First-principles data

Crystal, Symmetry, Case, Method, Remark, Result
La₃YO₆, "P3m1, No. 156", -3% uniaxial strain along [1-100], MACE-MPA-0 (machine-learned potential), -, "energy relative to the unstrained cell 1.770 meV/atom; uniaxial stress, positive in tension -1.627 GPa"
WS3, Imma, "+2% biaxial strain in the (010) plane, other dimensions held", PET-OMat-S (machine-learned potential), -, "energy relative to the unstrained cell 10.23 meV/atom; mean in-plane stress, positive in tension 3.807 GPa"
wurtzite CdS, P63mc, -0.8% uniaxial strain along [11-20], WC, -, "energy relative to the unstrained cell 0.241 meV/atom; uniaxial stress, positive in tension -0.394 GPa"
Pb5S2Se3, R-3m, +0.5% uniaxial strain along [11-20], PBE, -, "energy relative to the unstrained cell 0.121 meV/atom; uniaxial stress, positive in tension 0.283 GPa"
HfZrTi₂O₈, "Pmm2, No. 25", "+3.6% uniaxial strain along [001], other dimensions held", MACE-MPA-0+D3(BJ) (machine-learned potential), -, "energy relative to the unstrained cell 10.28 meV/atom; uniaxial stress, positive in tension 6.965 GPa"
TiVO₄, "Pc, No. 7", -0.75% uniaxial strain along [010], PET-OMat-S (machine-learned potential), -, "energy relative to the unstrained cell 0.276 meV/atom; uniaxial stress, positive in tension -1.147 GPa"
Sn₂GeSi, "P-4m2, No. 115", -1% biaxial strain in the (001) plane, PBE+D3, -, "energy relative to the unstrained cell 1.594 meV/atom; mean in-plane stress, positive in tension -0.920 GPa"
Ti₃Nb₂Cr₃N₈, "Pm, No. 6", +2.4% biaxial strain in the (010) plane, SevenNet-0 (machine-learned potential), -, "energy relative to the unstrained cell 1.912 meV/atom; mean in-plane stress, positive in tension 3.363 GPa"
GeWO5, Pmma, +1.5% uniaxial strain along [100], PBE, -, "energy relative to the unstrained cell 1.839 meV/atom; uniaxial stress, positive in tension 3.675 GPa"
Fe₃Pt₂Ni₅, "C2/m, No. 12", +3% biaxial strain in the (001) plane, PET-OMat-S (machine-learned potential), -, "energy relative to the unstrained cell 11.22 meV/atom; mean in-plane stress, positive in tension 3.686 GPa"
YAl3N4, Cmmm, +1.5% biaxial strain in the (001) plane, PBE, -, "energy relative to the unstrained cell 6.804 meV/atom; mean in-plane stress, positive in tension 7.170 GPa"
Mg₅Zn₃O₈, "R3m, No. 160", -1.5% biaxial strain in the (0001) plane, rigid-ion Morse (force field), -, "energy relative to the unstrained cell 4.981 meV/atom; mean in-plane stress, positive in tension -5.828 GPa"
Lu₂CoRu₅B₄, "Cmmm, No. 65", +1% biaxial strain in the (010) plane, PET-OMAD-S (machine-learned potential), -, "energy relative to the unstrained cell 2.535 meV/atom; mean in-plane stress, positive in tension 3.237 GPa"
InAlPAs, Pmm2, +1.2% biaxial strain in the (001) plane, PBE, -, "energy relative to the unstrained cell 2.083 meV/atom; mean in-plane stress, positive in tension 1.103 GPa"
cubic trisilicon tetranitride, -, "+1.5% biaxial strain in the (001) plane, other dimensions held", non-SCC DFTB (tight binding), -, "energy relative to the unstrained cell 2.722 meV/atom; mean in-plane stress, positive in tension 3.367 GPa"
Al₂NP, "R3m, No. 160", +1% uniaxial strain along [1-100], LDA, -, "energy relative to the unstrained cell 0.497 meV/atom; uniaxial stress, positive in tension 1.223 GPa"
In3Ga2AlSb6, Cm, "+1.5% biaxial strain in the (001) plane, other dimensions held", MACE-MPA-0+D3(BJ) (machine-learned potential), -, "energy relative to the unstrained cell 5.111 meV/atom; mean in-plane stress, positive in tension 1.666 GPa"
PtPdSe₂S₂, -, "free-standing 2D crystal, +0.8% biaxial strain in its plane", PBE, -, "energy relative to the unstrained cell 1.206 meV/atom; mean in-plane stress, positive in tension 1.071 N/m"
Ga₂SeS, "P-6m2, No. 187", -1.6% uniaxial strain along [11-20], PBE+D3(BJ), -, "energy relative to the unstrained cell 1.892 meV/atom; uniaxial stress, positive in tension -1.542 GPa"
Ag5In3Sb4, Pmm2, -1.6% biaxial strain in the (001) plane, MACE-MPA-0 (machine-learned potential), -, "energy relative to the unstrained cell 1.925 meV/atom; mean in-plane stress, positive in tension -0.815 GPa"
ZnCdSeTe, "Pmm2, No. 25", +2% uniaxial strain along [010], Stillinger-Weber (force field), -, "energy relative to the unstrained cell 2.185 meV/atom; uniaxial stress, positive in tension 1.278 GPa"
PdNiGe₂, "Pmc2₁, No. 26", -3% biaxial strain in the (001) plane, PET-MAD-S 1.6 (machine-learned potential), -, "energy relative to the unstrained cell 12.43 meV/atom; mean in-plane stress, positive in tension -4.642 GPa"
SiO₂ (silicon(IV) oxide), "P3₁21, No. 152", +3.6% biaxial strain in the (0001) plane, non-SCC DFTB (tight binding), doubtful, "energy relative to the unstrained cell 7.115 meV/atom; mean in-plane stress, positive in tension 2.481 GPa"
A15 Mo₃Pt, "Pm-3n, No. 223", -1% biaxial strain in the (111) plane, PBE, -, "energy relative to the unstrained cell 2.010 meV/atom; mean in-plane stress, positive in tension -2.254 GPa"
ZrTiS₂Se₂, -, "free-standing 2D crystal, +1% uniaxial strain along a shortest lattice vector", GFN1-xTB (tight binding), -, "energy relative to the unstrained cell 0.586 meV/atom; uniaxial stress, positive in tension 0.451 N/m"
NiAl, C2/m, +1% biaxial strain in the (010) plane, EAM (force field), -, "energy relative to the unstrained cell 2.343 meV/atom; mean in-plane stress, positive in tension 3.055 GPa"
titanium(IV) oxide (anatase), -, "-2.25% uniaxial strain along [001], other dimensions held", r2SCAN, -, "energy relative to the unstrained cell 4.395 meV/atom; uniaxial stress, positive in tension -4.683 GPa"
Hf₃Zr₂Se₁₀, "P-3m1, No. 164", "+1% biaxial strain in the (0001) plane, other dimensions held", PBE+D3(BJ), -, "energy relative to the unstrained cell 2.127 meV/atom; mean in-plane stress, positive in tension 1.363 GPa"
CaZrO₃ (calcium zirconium trioxide), "Cm, No. 8", "-2.4% biaxial strain in the (010) plane, other dimensions held", rigid-ion Morse (force field), -, "energy relative to the unstrained cell 13.71 meV/atom; mean in-plane stress, positive in tension -7.404 GPa"
Cd₅ZnS₃Se₃, "P3m1, No. 156", -0.5% biaxial strain in the (0001) plane, Stillinger-Weber (force field), -, "energy relative to the unstrained cell 0.522 meV/atom; mean in-plane stress, positive in tension -0.666 GPa"
In₃Ga₃WO₁₂, "R3, No. 146", +1% biaxial strain in the (0001) plane, PBE, -, "energy relative to the unstrained cell 0.885 meV/atom; mean in-plane stress, positive in tension 1.410 GPa"
Sc₂Ge₂Te₅, "P-3m1, No. 164", "+1.6% biaxial strain in the (10-10) plane, other dimensions held", rev-vdW-DF2, -, "energy relative to the unstrained cell 3.329 meV/atom; mean in-plane stress, positive in tension 1.141 GPa"